{"compound": "Sr2CoInO5", "space_group": "Cmc21", "method": "r2SCAN+U", "maximum sphere-projected spin moment [μB]": 2.75, "energy of the most stable non-altermagnetic spin configuration with respect to the most stable altermagnetic one [meV per magnetic atom]": -87}